DFT results

## Ba2Sr3InGa5 (P-6m2)
r²SCAN results
unscreened plasma frequency: 2.40 eV
root-mean-square Fermi velocity: 2.93 ×10⁵ m/s
interconnect figure of merit ρλ: 29.2 ×10⁻¹⁶ Ω m²
lowest free-carrier plasma energy: 2.36 eV
maximum plasma energy ħω_p: 2.48 eV
ρ0λ along the best axis: 26.9 ×10⁻¹⁶ Ω m²

## Zr4FeRu3 (P4/mmm)
r²SCAN results
unscreened plasma frequency: 3.67 eV
root-mean-square Fermi velocity: 4.91 ×10⁵ m/s
interconnect figure of merit ρλ: 20.0 ×10⁻¹⁶ Ω m²
lowest free-carrier plasma energy: 2.73 eV
maximum plasma energy ħω_p: 4.05 eV
ρ0λ along the best axis: 16.4 ×10⁻¹⁶ Ω m²

## Co3Ir (Pmmn)
r²SCAN results
unscreened plasma frequency: 5.16 eV
root-mean-square Fermi velocity: 4.02 ×10⁵ m/s
interconnect figure of merit ρλ: 8.78 ×10⁻¹⁶ Ω m²
lowest free-carrier plasma energy: 4.78 eV
maximum plasma energy ħω_p: 5.66 eV
ρ0λ along the best axis: 6.75 ×10⁻¹⁶ Ω m²

## SrIrGa (P4/nmm)
r²SCAN results
unscreened plasma frequency: 0.57 eV
root-mean-square Fermi velocity: 1.85 ×10⁵ m/s
interconnect figure of merit ρλ: 318 ×10⁻¹⁶ Ω m²
lowest free-carrier plasma energy: 0.45 eV
maximum plasma energy ħω_p: 0.62 eV
ρ0λ along the best axis: 276 ×10⁻¹⁶ Ω m²

## Sr3AgIn3 (C2/m)
r²SCAN results
unscreened plasma frequency: 2.84 eV
root-mean-square Fermi velocity: 3.77 ×10⁵ m/s
interconnect figure of merit ρλ: 28.4 ×10⁻¹⁶ Ω m²
lowest free-carrier plasma energy: 1.55 eV
maximum plasma energy ħω_p: 4.29 eV
ρ0λ along the best axis: 13.8 ×10⁻¹⁶ Ω m²

## Ca2Zn2Ge (C2/m)
r²SCAN results
unscreened plasma frequency: 2.79 eV
root-mean-square Fermi velocity: 4.80 ×10⁵ m/s
interconnect figure of merit ρλ: 32.0 ×10⁻¹⁶ Ω m²
lowest free-carrier plasma energy: 1.88 eV
maximum plasma energy ħω_p: 3.54 eV
ρ0λ along the best axis: 20.7 ×10⁻¹⁶ Ω m²

## Ba3NiSn2O9 (P-3m1)
r²SCAN+U results
unscreened plasma frequency: 1.50 eV
root-mean-square Fermi velocity: 1.82 ×10⁵ m/s
interconnect figure of merit ρλ: 45.1 ×10⁻¹⁶ Ω m²
lowest free-carrier plasma energy: 1.46 eV
maximum plasma energy ħω_p: 1.59 eV
ρ0λ along the best axis: 40.0 ×10⁻¹⁶ Ω m²

## beta-diniobium nitride (P-31m)
r²SCAN results
unscreened plasma frequency: 3.88 eV
root-mean-square Fermi velocity: 4.56 ×10⁵ m/s
interconnect figure of merit ρλ: 15.2 ×10⁻¹⁶ Ω m²
lowest free-carrier plasma energy: 3.55 eV
maximum plasma energy ħω_p: 4.48 eV
ρ0λ along the best axis: 11.8 ×10⁻¹⁶ Ω m²

## Co3Ni (Pmm2)
r²SCAN results
unscreened plasma frequency: 6.69 eV
root-mean-square Fermi velocity: 4.75 ×10⁵ m/s
interconnect figure of merit ρλ: 7.15 ×10⁻¹⁶ Ω m²
lowest free-carrier plasma energy: 6.36 eV
maximum plasma energy ħω_p: 7.11 eV
ρ0λ along the best axis: 6.08 ×10⁻¹⁶ Ω m²

## VTe2 (C2/m)
r²SCAN+rVV10 results
unscreened plasma frequency: 2.76 eV
root-mean-square Fermi velocity: 3.99 ×10⁵ m/s
interconnect figure of merit ρλ: 30.5 ×10⁻¹⁶ Ω m²
lowest free-carrier plasma energy: 2.03 eV
maximum plasma energy ħω_p: 3.31 eV
ρ0λ along the best axis: 21.6 ×10⁻¹⁶ Ω m²

## Y6Si2SeS3 (C2/m)
r²SCAN results
unscreened plasma frequency: 3.79 eV
root-mean-square Fermi velocity: 6.89 ×10⁵ m/s
interconnect figure of merit ρλ: 24.4 ×10⁻¹⁶ Ω m²
lowest free-carrier plasma energy: 3.48 eV
maximum plasma energy ħω_p: 3.97 eV
ρ0λ along the best axis: 22.5 ×10⁻¹⁶ Ω m²

## Mo3P (trimolybdenum phosphide) (I-42m)
r²SCAN results
unscreened plasma frequency: 2.62 eV
root-mean-square Fermi velocity: 2.27 ×10⁵ m/s
interconnect figure of merit ρλ: 17.8 ×10⁻¹⁶ Ω m²
lowest free-carrier plasma energy: 2.45 eV
maximum plasma energy ħω_p: 2.94 eV
ρ0λ along the best axis: 14.1 ×10⁻¹⁶ Ω m²